Computed values

1. GaPt2Se3 [P-3m1, trigonal]: r2SCAN+rVV10 E_form -0.5 eV atom⁻¹
2. LaBi [Fm-3m]: r2SCAN+rVV10 E_form -1.3 eV atom⁻¹ [experiment: formation enthalpy = -53 kcal/mol (NaCl type)]